Simulation summary

crystal & symmetry & case & theory & perpendicular strain ε$_{⊥}$ along the (001) normal [%] \\
\hline
CdHgBr$_{2}$I$_{2}$ & P$\bar{4}$m2, #115 & +1.5% biaxial strain parallel to (001) & PBE+D3(BJ) & -2.450 \\
Sr$_{2}$TiNbO$_{6}$ & P4/mmm, #123 & +1.5% biaxial strain parallel to (001) & PBE & -0.824 \\